DFT results

Task: estimate the PBE0-D3(BJ)//ωB97X-D3(BJ) result for the reactant complex of the gas-phase insertion NbBr5 + SiCl2 → Nb(SiBrCl2)Br4 (singlet) (remark: not checked against measurements).
Answer: enthalpy relative to the separated reactants at 298 K -79.0 kJ/mol

Task: estimate the ωB97M-V//ωB97X-D3(BJ) result for the product complex of the gas-phase abstraction Rh(acac)3 + OH → Rh(CH3C(O)CHC(CH2)O)(acac)2 + H2O (doublet; acac: acetylacetonate) (remark: not checked against measurements).
Answer: enthalpy relative to the separated reactants at 298 K -123.5 kJ/mol